Calculated properties

Within optB88-vdW//PBE0-D3(BJ), the gas-phase reaction MoOBr3 → MoBr3 + O (remark: not checked against measurements) is found to have a ΔH<sub>r</sub>(T = 298 K) of 662.9 kJ/mol.
Within ωB97X-D3(BJ), gaseous SiMeI3⁺ (doublet, rearranged, cation of: triiodo(methyl)silane) is found to have a ZPE of 1.101 eV, a lowest harmonic frequency of 67 cm⁻¹ and a maximum harmonic wavenumber ν̃_max of 3172 cm⁻¹.
Within harmonic transition-state theory on optB88-vdW//rev-vdW-DF2, the reaction Mo(cyclo[CCHCHCHCHCH])(C6H6)* → Mo(C6H6)* + cyclo[CCHCHCHCHCH]* on Mo(110) (remark: the same calculation in rev-vdW-DF2 missed its lab check on barriers; the barrier may be too low, as DFT didn't follow the whole path; the barrier may be far too high, as the path may not begin at the reactant's lowest pose) is found to have a log10 k<sub>f</sub>(200 °C) in s⁻¹ of 3.4, a log10 k<sub>f</sub>(300 °C) in s⁻¹ of 5.2, a log10 k<sub>f</sub>(400 °C) in s⁻¹ of 6.5 and a log10 of the reverse rate constant in s⁻¹ at 300 °C, per site at unit coverages of 8.7.
Within rev-vdW-DF2//r²SCAN+rVV10, the reaction N-H* + N-AlMe(OiPr)* → (N)2Al(OiPr)* + CH4 (later ligand exchange; following N-H* + AlMe2(OiPr) → N-AlMe(OiPr)* + CH4; the grafted Al is bonded to one N and one NH2 of the surface) on AlN(10-10), with one NH2 on each top Al and one H on each top N (0.93 nm² cell) (remark: not checked against measurements; may be largely strain) is found to have a reaction energy to the separated products of 0.43 eV, a reaction energy with products still adsorbed of 0.26 eV and a desorption energy E<sub>des</sub> (gaseous product) of 0.16 eV.